First-principles data

compound  space group  case  functional  ionization potential (IP) [eV]
SSe3Sn2  R-3m  sheet, 1 ML  MS-B86bl  6.12
Mg2CdZn2Se5  R3m  (11-20) surface, 8.2 Å film  GGA-PBEsol  5.85
AgAs2AuBa2  P-6m2  (11-20) facet, 6.8 Å thick film  r2SCAN+SOC  3.62
IrSiTe  P21/c  (100) facet, 17.3 Å thick film  HSEsol  5.53
As2GaIn  Pmc21  (010) facet, 21.6 Å thick film  r2SCAN+D3(BJ)  4.91
Na2LiRhH6  Fm-3m  (110) surface, 7.6 Å film  HSE  6.19
strontium sulphide  -  (001) film, thickness ≈ 15 Å  BLYP  4.30
Cl2Cs  C2/m  (010) facet, 7.1 Å thick film  HSE  5.84